Computed values

the gas-phase dissociative ionization e⁻ + InH3(OMe2) → InH2(OMe2)⁺ + H + 2 e⁻ | r²SCAN-D4//ωB97X-D3(BJ) (remark: not checked against measurements) | thermochemical threshold at 0 K 8.69 eV
the gas-phase dissociative ionization e⁻ + Sb2 → Sb⁺ + Sb + 2 e⁻, parent molecule: diantimony | B2GP-PLYP-D3(BJ)//ωB97X-D3(BJ) (remark: not checked against measurements; an atom's spin-orbit lowering may be too small) | thermochemical threshold at 0 K 11.55 eV
the gas-phase ion-pair formation e⁻ + C2H5 → CH3CH⁺ (rearranged) + H⁻ + e⁻, parent molecule: ethyl radical | PBE0-D3(BJ)//ωB97X-D3(BJ) (remark: not checked against measurements) | thermochemical threshold at 0 K 11.29 eV
dissociative (e,2e) reaction of gas-phase ZrBr yielding Zr⁺ and atomic Br | ωB97M-V//ωB97X-D3(BJ) (remark: not checked against measurements; includes a large, rough spin-orbit shift; a ground state's spin is unsure; an atom's spin-orbit lowering may be too small) | thermochemical threshold at 0 K 10.46 eV
dissociative electron capture by gaseous C₂F₅CH₂OH to form the C₂F₅⁻ anion and neutral CH₂OH, parent molecule: 2,2,3,3,3-pentafluoro-1-propanol | ωB97M-V//ωB97X-D3(BJ) (remark: not checked against measurements) | thermochemical threshold at 0 K 2.01 eV
reaction MoBr(CO)₃(g) + e⁻ → MoBr(CO)₂(g) + CO⁺(g) + 2e⁻ | PBE0-D3(BJ)//ωB97X-D3(BJ) (remark: not checked against measurements; a ground state's spin is unsure) | thermochemical threshold at 0 K 15.98 eV
gas-phase dissociative ionization e⁻ + GaCl3(thf) → GaCl3 + THF⁺ + 2 e⁻, thf: tetrahydrofuran | r²SCAN-D4//ωB97X-D3(BJ) (remark: not checked against measurements) | thermochemical threshold at 0 K 10.13 eV
electron-induced dipolar dissociation of gaseous OsO₃F₂ into F⁻ and OsO₃F⁺ | PBE0-D3(BJ)//ωB97X-D3(BJ) (remark: not checked against measurements) | thermochemical threshold at 0 K 9.31 eV
the gas-phase dissociative electron attachment e⁻ + Si(NMe2)3(OEt) → Si(NMe2)3 + OEt⁻ | B2GP-PLYP-D3(BJ)//ωB97X-D3(BJ) (remark: not checked against measurements) | thermochemical threshold at 0 K 3.57 eV
electron-induced dipolar dissociation of gaseous SiBrI into Br⁻ and SiI⁺ | CCSD(T)//ωB97X-D3(BJ) (remark: not checked against measurements) | thermochemical threshold at 0 K 7.45 eV
gas-phase electron–RhCl(NH₂) collision process yielding the Rh(NH₂)⁺ fragment ion, a neutral Cl atom and 2 free electrons | CCSD(T)//ωB97X-D3(BJ) (remark: not checked against measurements; a ground state's spin is unsure) | thermochemical threshold at 0 K 11.00 eV
electron-induced dipolar dissociation of gaseous GaOCl into O⁻ and GaCl⁺ | ωB97M-V//ωB97X-D3(BJ) (remark: not checked against measurements; unsure, as CCSD(T) disagrees) | thermochemical threshold at 0 K 11.34 eV
gas-phase dissociative ionization e⁻ + GaH2(OMe) → GaH2 + OCH3⁺ (rearranged) + 2 e⁻ | ωB97M-V//ωB97X-D3(BJ) (remark: not checked against measurements) | thermochemical threshold at 0 K 11.12 eV
reaction ZrCl₂Br(g) + e⁻ → ZrCl₂(g) + Br⁻(g) | CCSD(T)//ωB97X-D3(BJ) (remark: not checked against measurements) | thermochemical threshold at 0 K 1.34 eV
gas-phase EI fragmentation pathway Bi(SiH₃)₃ + e⁻ → [Bi(SiH₃)₂]⁺ + SiH₃ + 2e⁻ | CCSD(T)//ωB97X-D3(BJ) (remark: not checked against measurements) | thermochemical threshold at 0 K 9.65 eV
reaction BH₃(OH₂)(g) + e⁻ → BH₃(g) + H₂O⁺(g) + 2e⁻ | PBE0-D3(BJ)//ωB97X-D3(BJ) (remark: not checked against measurements) | thermochemical threshold at 0 K 12.95 eV